Calculations on the intermediate in the aqueous cleavage of the Si-Si bond of SiH2(OH)-SiH2BH3⁻ (a cluster model of boron-doped silicon) by HF2⁻ (3 further explicit waters, etchant at 1 mol/L, associative path; at this point: adduct) with ωB97M-V/SMD//B3LYP-D4 (remark: continuum solvation is poor at so high a charge) yield a WBI(Si–Si_leaving) of 0.96, an intrinsic atomic orbital partial charge on the central silicon atom of 0.83 e, an IAO charge on the leaving Si of 0.28 e and a Si–F Wiberg index for the newly created bond of 0.33.
Calculations on Si(OSiH3)(SiH3)2-SiH3 in an aqueous medium (prior to attack on the bond marked by the dash) with ωB97M-V/SMD//B3LYP-D4 yield a WBI(Si–Si_leaving) of 0.96, an intrinsic atomic orbital partial charge on the central silicon atom of 0.50 e, an IAO charge on the leaving Si of 0.36 e, an E(HOMO) of -9.349 eV and an E(LUMO) (may correspond to a diffuse state) of 0.700 eV.